Simulation summary

Formula; Symmetry; Case; Functional; Remark; Result
Si2CO6; C222; -; vdW-DF2; -; calculated smallest direct gap 6.092 eV
alpha-quartz-type carbon dioxide; -; -; HSE06@PBE; -; calculated band gap 8.56 eV
GaAlP2; R3m; -; PBE+SOC; doubtful: it includes the strain energy of another functional's geometry; energy of formation -0.53 eV/atom
HfSiCSn; #8; under 0.5 GPa; PBEsol; -; density of states within about 0.4 eV of the Fermi level 0.512 states/eV per atom
NaLaZr2O6; #38; -; MACE-MPA-0 (machine-learned potential); without LO-TO splitting; top optical phonon 775 cm-1
SnWTe8; #89; -; optB88-vdW; without LO-TO splitting; top optical phonon 151 cm-1
AlBN2; #8; (001) biaxial strain, ε = +0.5%; PW91; -; mean electron mass 0.76 m_e
Fe3Co2Mn; #164; (10-10) biaxial strain, ε = +2%; AM05; -; "density of states within about 0.2 eV of the Fermi level 1.011 states/eV per atom; spin polarisation near the Fermi level 28.50 %; largest spin moment on one atom 2.601 μB"